Computed values

1. initially bare InP(110), after adsorbing 10.9 I per nm², removal of one surface atom as InI(g), 1.47 nm² cell: r2SCAN+rVV10 (remark: not checked against measurements; a rebuilt layer, which a real surface needn't reach; an upper bound) removal energy (at the easiest site found, with any ligands taken from the surface) 2.40 eV
2. I-substituted H/4H-SiC(000-1) (one H atop each outermost C, 9.2 H per nm² replaced), removal of one surface atom as CI4(g), 0.98 nm² supercell: rev-vdW-DF2//r2SCAN+rVV10 (remark: not checked against measurements; an upper bound; on the hexagonally stacked one of this polytype's two terraces; this coverage is unstable against its neighbours, or a lower structure was missed) removal energy (at the easiest site found, with any ligands taken from the surface) 0.41 eV
3. initially bare tetragonal SrTiO3(001), SrO-ended, after adsorbing 7.4 HBr per nm², removal of one surface atom as H2O(g), 1.21 nm² cell: rev-vdW-DF2//r2SCAN+rVV10 (remark: not checked against measurements; a rebuilt layer, which a real surface needn't reach; an upper bound) removal energy (at the easiest site found, with any ligands taken from the surface) 1.30 eV
4. α-quartz SiO2(0001) carrying 9.7 F/nm², where 2.8 O/nm² were each replaced by 2 F, removal of one surface atom as SiF4(g), 1.44 nm² supercell: HSE06//r2SCAN+rVV10 (remark: not checked against measurements; an upper bound) removal energy (at the easiest site found, with any ligands taken from the surface) 1.29 eV
5. initially bare Ag(111), after adsorbing 6.9 H per nm², removal of one surface atom as Ag(g), 0.86 nm² cell: r2SCAN+rVV10 (remark: not checked against measurements; an upper bound) removal energy (at the easiest site found, with any ligands taken from the surface) 3.96 eV
6. bare Ru(10-10) following fluorine adsorption, 8.7 × 10¹⁴ cm⁻² F added, removal of one surface atom as RuF4(g), 0.92 nm² supercell: r2SCAN+rVV10 (remark: not checked against measurements; an upper bound; its electronic state is in doubt; r2SCAN+rVV10's magnetism here may be an artefact) removal energy (at the easiest site found, with any ligands taken from the surface) 7.08 eV
7. rearranged bare β-Si3N4(0001) after hydrogen adsorption to a coverage of 12.0 nm⁻², removal of one surface atom as NH3(g), 1.50 nm² supercell: HSE06//r2SCAN+rVV10 (remark: not checked against measurements; a rebuilt layer, which a real surface needn't reach; an upper bound) removal energy (at the easiest site found, with any ligands taken from the surface) 5.10 eV
8. fluorinated anatase TiO2(001), with 4.7 terminal F per nm², after replacing 0.8 O per nm² by 2 F each, removal of one surface atom as TiF4(g), 1.28 nm² cell: r2SCAN+rVV10 (remark: not checked against measurements; a rebuilt layer, which a real surface needn't reach; an upper bound) removal energy (at the easiest site found, with any ligands taken from the surface) 5.20 eV
9. Si(111), with one F on each top Si atom, after adsorbing 5.2 F per nm², removal of one surface atom as SiF4(g), 1.15 nm² cell: RPBE//r2SCAN+rVV10 (remark: not checked against measurements; a rebuilt layer, which a real surface needn't reach; an upper bound) removal energy (at the easiest site found, with any ligands taken from the surface) 0.63 eV
10. diamond(111), with one H on each top C atom, after replacing 13.7 H per nm² by F, removal of one surface atom as CF4(g), 0.88 nm² supercell: rev-vdW-DF2//r2SCAN+rVV10 (remark: not checked against measurements; an upper bound) removal energy (at the easiest site found, with any ligands taken from the surface) 7.42 eV
11. bare Ta(110) following chlorine adsorption, 13.0 × 10¹⁴ cm⁻² Cl added, removal of one surface atom as TaCl5(g), 0.92 nm² supercell: rev-vdW-DF2//r2SCAN+rVV10 (remark: not checked against measurements; an upper bound) removal energy (at the easiest site found, with any ligands taken from the surface) 2.00 eV
12. bare Au(100) following iodine adsorption, 11.9 × 10¹⁴ cm⁻² I added, removal of one surface atom as AuI(g), 1.34 nm² supercell: rev-vdW-DF2//r2SCAN+rVV10 (remark: not checked against measurements; a lower structure may exist; a rebuilt layer, which a real surface needn't reach; an upper bound) removal energy (at the easiest site found, with any ligands taken from the surface) 2.40 eV
13. H-adsorbed GaAs(110) (θ = 8.9 H/nm², initially adsorbate-free surface), removal of one surface atom as GaH3(g), 1.35 nm² supercell: r2SCAN+rVV10 (remark: not checked against measurements; an upper bound) removal energy (at the easiest site found, with any ligands taken from the surface) 5.06 eV
14. S-covered Ge(100) at 9.4 S atoms/nm², starting from the clean p(2×2) buckled-dimer surface, removal of one surface atom as Ge(g), 1.28 nm² supercell: RPBE//r2SCAN+rVV10 (remark: not checked against measurements; a rebuilt layer, which a real surface needn't reach; an upper bound) removal energy (at the easiest site found, with any ligands taken from the surface) 4.24 eV
15. initially bare rutile GeO2(110), after adsorbing 8.4 HF per nm², removal of one surface atom as H2O(g), 1.07 nm² cell: r2SCAN+rVV10 (remark: not checked against measurements; an upper bound; sensitive to the slab's thickness) removal energy (at the easiest site found, with any ligands taken from the surface) 1.00 eV
16. initially bare Ir(100), after adsorbing 10.2 O per nm², removal of one surface atom as IrO3(g), 1.18 nm² cell: r2SCAN+rVV10 (remark: not checked against measurements; a rebuilt layer, which a real surface needn't reach; an upper bound) removal energy (at the easiest site found, with any ligands taken from the surface) 4.84 eV
17. AlN(0001), with three F for every four top Al atoms, after adsorbing 4.0 HF per nm², removal of one surface atom as AlF3(g), 1.00 nm² cell: r2SCAN+rVV10 (remark: not checked against measurements; a rebuilt layer, which a real surface needn't reach; an upper bound; the polar slab has an unscreened field) removal energy (at the easiest site found, with any ligands taken from the surface) 3.92 eV
18. HBr-adsorbed a-InGaZnO4 (7.7 HBr/nm², initially bare surface), removal of one surface atom as ZnBr2(g), 1.16 nm² supercell: RPBE//r2SCAN+rVV10 (remark: not checked against measurements; a rebuilt layer, which a real surface needn't reach; an upper bound; one patch of a glass that a learned potential made) removal energy (at the easiest site found, with any ligands taken from the surface) 0.16 eV
19. initially bare α-MoO3(010), after adsorbing 7.0 HBr per nm², removal of one surface atom as H2O(g), 1.29 nm² cell: rev-vdW-DF2//r2SCAN+rVV10 (remark: not checked against measurements; a rebuilt layer, which a real surface needn't reach; an upper bound; the slab may be too thin) removal energy (at the easiest site found, with any ligands taken from the surface) 0.82 eV
20. Cl-adsorbed ZrN(100) (θ = 19.1 Cl/nm², initially adsorbate-free surface), removal of one surface atom as ZrCl4(g), 0.84 nm² supercell: RPBE//r2SCAN+rVV10 (remark: not checked against measurements; a rebuilt layer, which a real surface needn't reach; an upper bound; its electronic state is in doubt; the slab may be too thin) removal energy (at the easiest site found, with any ligands taken from the surface) 4.19 eV
21. initially bare cubic TaN(100), after adsorbing 5.2 H per nm², removal of one surface atom as TaH(g), 0.77 nm² cell: r2SCAN+rVV10 (remark: not checked against measurements; an upper bound; r2SCAN+rVV10's magnetism here may be an artefact; the slab may be too thin; the starting surface has a lower form) removal energy (at the easiest site found, with any ligands taken from the surface) 8.79 eV
22. bare Rh(100) following bromine adsorption, 3.5 × 10¹⁴ cm⁻² Br added, removal of one surface atom as Rh(g), 1.15 nm² supercell: r2SCAN+rVV10 (remark: not checked against measurements; an upper bound; its electronic state is in doubt) removal energy (at the easiest site found, with any ligands taken from the surface) 6.30 eV
23. initially bare hexagonal La2O3(0001) after adsorption of 7.5 HF per nm², removal of one surface atom as H2O(g), 1.20 nm² supercell: RPBE//r2SCAN+rVV10 (remark: not checked against measurements; a rebuilt layer, which a real surface needn't reach; an upper bound) removal energy (at the easiest site found, with any ligands taken from the surface) 1.85 eV
24. initially bare Nb(110), after adsorbing 1.1 O per nm², removal of one surface atom as Nb(g), 0.92 nm² cell: r2SCAN+rVV10 (remark: not checked against measurements; an upper bound) removal energy (at the easiest site found, with any ligands taken from the surface) 7.81 eV